Task: estimate the PBEsol ΔSCF on r2SCAN geometries result for titanium-site gallium next to the hydrogen interstitial in rutile TiO2 (charge 0, atom: Ti with 6 O at 1.85 to 2.13 Å and 1 H at 2.37 Å, 2.4 Å from the defect) (remark: such values missed their lab check, which had only other elements).
Answer: ΔEB(Ti 2p) relative to the perfect crystal -0.14 eV

Q: What does PBEsol ΔSCF on r2SCAN geometries give for a Ti atom (bonded to 5 N at 2.05 to 2.25 Å and 1 Si at 2.87 Å; 1.9 Å from the defect's centre; in the electrode's outer plane against the amorphous SiO2) at an O vacancy (2.0 Å into the amorphous SiO2 from the electrode's outer plane) in a stack of a-HfO2/a-SiO2 MIM structure (TiN(001) electrodes, added O dose of 1.7 × 10¹⁴ atoms/cm²) (remark: atoms' shifts narrowly missed their lab check; one small model of the interface; the stack has a lower, rebuilt form)?
A: The Ti 2p core-level shift relative to the same atom in the defect-free structure is -0.57 eV, the initial-state contribution to the Ti 2p core-level shift relative to the same atom without the defect is -0.36 eV and the final-state contribution to the Ti 2p core-level shift relative to the same atom without the defect is -0.21 eV.

Task: estimate the HSE06 ΔSCF on r2SCAN geometries result for aluminum-site calcium next to aluminum-site titanium in wurtzite AlN (P6_3mc, hexagonal) (charge 0, atom: Ti with 4 N at 1.85 to 1.96 Å, part of the defect) (remark: such values missed their lab check, which had only other elements).
Answer: Ti 2p XPS chemical shift vs. Ti on the Al site (q = +1) -0.77 eV

Task: estimate the PBEsol ΔSCF on r2SCAN geometries result for C on O's site next to Ti on In's site in bixbyite In2O3 (Ia-3) (charge +1, on the In site with 6 O at 2.13 to 2.23 Å, atom: Ti with 1 C at 1.94 Å and 5 O at 2.00 to 2.10 Å, part of the defect) (remark: such values missed their lab check, which had only other elements; less sure, as charge may have moved towards the hole).
Answer: Ti 2p XPS chemical shift vs. Ti on the In site (q = +1) -1.47 eV

Task: estimate the PBEsol ΔSCF on r2SCAN geometries result for a Ti atom (bonded to 3 N at 2.04 to 2.10 Å and 2 O at 2.12 to 2.19 Å; 3.8 Å from the defect's centre; in the electrode's outer plane that the polarization points towards) at Cl on O's site (1.6 Å into the orthorhombic Hf0.5Zr0.5O2 from the electrode's outer plane that the polarization points towards) in a stack of orthorhombic Hf0.5Zr0.5O2 between TiN(111) electrodes (remark: atoms' shifts narrowly missed their lab check; one small model of the interface; includes a wider rearrangement of the stack; atoms move off their sites; the stack's own moments are left out).
Answer: Ti 2p core-level shift relative to the same atom in the defect-free structure -0.24 eV, initial-state contribution to the Ti 2p core-level shift relative to the same atom without the defect -0.22 eV and final-state contribution to the Ti 2p core-level shift relative to the same atom without the defect -0.02 eV

Task: estimate the r2SCAN ΔSCF result for a Ti atom (bonded to 5 N at 2.05 to 2.19 Å and 1 O at 2.17 Å; bonded to the added O; 4.2 Å into the electrode from the electrode's outer plane) at O on N's site (4.2 Å into the electrode from the electrode's outer plane) in a stack of amorphous SiO2 between TiN(001) electrodes with 1.7 more O per nm² (remark: atoms' shifts narrowly missed their lab check; one small model of the interface).
Answer: Ti 2p core-level shift relative to the same atom in the defect-free structure 0.03 eV

Task: estimate the PBEsol ΔSCF on r2SCAN geometries result for silicon-site carbon next to silicon-site titanium in β-Si3N4 (P6_3/m, hexagonal) (charge 0, atom: Ti with 4 N at 1.88 to 1.92 Å, part of the defect) (remark: such values missed their lab check, which had only other elements).
Answer: Ti 2p XPS chemical shift vs. Ti on the Si site (q = 0) -0.02 eV

Task: estimate the r2SCAN ΔSCF result for La on Sr's site next to a vacancy of O in tetragonal SrTiO3 (I4/mcm) (charge +3, on the O site with 2 Ti at 1.96 Å and 4 Sr at 2.67 to 2.85 Å, atom: Ti with 5 O at 1.78 to 1.95 Å, 2.1 Å from the defect) (remark: such values missed their lab check, which had only other elements).
Answer: ΔEB(Ti 2p) relative to the perfect crystal -0.23 eV, Ti 2p initial-state CLS vs. defect-free bulk -0.37 eV and ΔEB(Ti 2p) due to final-state effects (vs. the pristine host) 0.14 eV

Q: What does r2SCAN ΔSCF give for a silicon antisite on the hafnium site next to hafnium-site titanium in hafnon (HfSiO4) (charge 0, atom: Ti with 8 O at 1.86 to 2.69 Å, part of the defect) (remark: such values missed their lab check, which had only other elements)?
A: The Ti 2p XPS chemical shift vs. Ti on the Hf site (q = 0) is -0.24 eV, the initial-state component of the Ti 2p XPS chemical shift, referenced to titanium substituting for hafnium in the 0 charge state is -0.38 eV and the Ti 2p XPS shift due to final-state effects (referenced to titanium substituting for hafnium in the 0 charge state) is 0.14 eV.

Task: estimate the PBEsol ΔSCF on r2SCAN geometries result for oxygen-site nitrogen next to hafnium-site titanium in monoclinic HfO2 (charge -1, on the O site with 4 Hf at 2.14 to 2.25 Å, atom: Ti with 1 N at 1.94 Å and 6 O at 1.96 to 2.35 Å, part of the defect) (remark: such values missed their lab check, which had only other elements).
Answer: Ti 2p XPS chemical shift vs. Ti on the Hf site (q = 0) -0.88 eV

Task: estimate the r2SCAN ΔSCF result for Mg on Zr's site next to Ti on Zr's site in monoclinic ZrO2 (P21/c) (charge -2, atom: Ti with 7 O at 1.80 to 2.39 Å, part of the defect) (remark: such values missed their lab check, which had only other elements).
Answer: Ti 2p XPS chemical shift vs. Ti on the Zr site (q = 0) -0.55 eV, initial-state component of the Ti 2p XPS chemical shift, referenced to titanium substituting for zirconium in the 0 charge state -0.67 eV and Ti 2p XPS shift due to final-state effects (referenced to titanium substituting for zirconium in the 0 charge state) 0.12 eV

Q: What does PBEsol ΔSCF on r2SCAN geometries give for gallium-site titanium next to gallium-site zinc in monoclinic Ga2O3 (charge 0, on the Ga site with 6 O at 1.94 to 2.07 Å, atom: Ti with 6 O at 1.82 to 2.15 Å, part of the defect) (remark: such values missed their lab check, which had only other elements; less sure, as charge may have moved towards the hole)?
A: The Ti 2p XPS chemical shift vs. Ti on the Ga site (q = +1) is -0.57 eV.